Calculated properties

compound; space group; case; expt.; method; remark; surface energy σ [J m-2]
RuNiGe2; P21, no. 4; (100) facet, 9.5 Å film; -; r2SCAN+rVV10; -; 1.8
half-Heusler ZrCoBi; -; (110) facet, 6.5 Å film; -; PBEsol; -; 1.7
Pd; -; (001) facet, 7.8 Å film; Pd (fcc, Fm-3m): mean surface energy 2.1 J/m²; revPBE; doubtful: it includes the strain energy of another functional's geometry; 1.4
WAl12; Im-3; (001) surface, 7.5 Å film; -; PET-OMAD-S (machine-learned potential); -; 1.3
MgZn2SeTe2; Imm2, no. 44; (100) facet, 6.4 Å film; -; PBE+D4; doubtful: it includes the strain energy of another functional's geometry; 0.5
LaCu2Sn2; P4/nmm; (100) surface, 6.8 Å film; -; PET-MAD-S 1.6 (machine-learned potential); -; 1.0
NaCl-type SrO; -; (110) facet, 7.2 Å film; -; SevenNet-0+D3(BJ) (machine-learned potential); -; 1.3
CoCu; Pmmn, no. 59; (001) facet, 10.0 Å film; -; PET-OMat-S (machine-learned potential); -; 1.8
rutile TiO2; -; (110) facet, 13.0 Å film; TiO2 (rutile, P42/mnm): mean surface energy 2.2 J/m² (anhydrous surface); PBE; doubtful: it includes the strain energy of another functional's geometry; 0.3
akimotoite (MgSiO3); -; (10-11) facet, 11.7 Å film; -; PBE; doubtful: it includes the strain energy of another functional's geometry; 1.6
ZnSnPAs; R3m; (11-20) surface, 4.1 Å film; -; PET-OMAD-S (machine-learned potential); -; 0.5
Sc2InN3; P-3m1, no. 164; (10-10) facet, 5.6 Å film; -; PBEsol; -; 2.8
HfSnO4; Cmmm, no. 65; (010) facet, 10.2 Å film; -; SevenNet-0+D3(BJ) (machine-learned potential); -; 1.5
Si2CGe; R3m, no. 160; (11-20) facet, 6.6 Å film; -; LDA; doubtful: the cell, or its vacuum, may be too small for this result; 0.8
galena (PbS); -; (001) facet, 15.0 Å film; -; PBEsol; -; 0.3
SnGeTe2; P4/mmm, no. 123; (110) facet, 9.2 Å film; -; r²SCAN; doubtful: it includes the strain energy of another functional's geometry; 0.2